compound; case; functional; remark; log10 of the uptake rate on TiN(100) over that on SiO2 at 150 °C; log10 of the uptake rate on TiN(100) over that on SiO2 at 250 °C; log10 of the uptake rate on TiN(100) over that on SiO2 at 350 °C
bare TiN(100) surface versus an amorphous SiO2 surface with 4.1 OH per nm²; "initial uptake of tricarbonyl(trimethylenemethane)ruthenium after the inhibitor butylphosphonic acid (100 Pa; a layer with a one-molecule gap in each cell wherever it stays), gas-phase precursor at a pressure of 10 Pa"; transition-state theory on optB88-vdW//r²SCAN+rVV10 (no better than guessing on published processes); "r2SCAN+rVV10 missed its lab check on sticking probabilities; first steps on ideal surfaces, not a film's selectivity; one patch of a glass that a learned potential made; the reference surface relaxed to a lower form; the slab has a lower form; this approach missed its lab check on selectivity; uptake on SiO2 may be too high; uptake on TiN(100) may be too low"; -31.9; -25.9; -21.8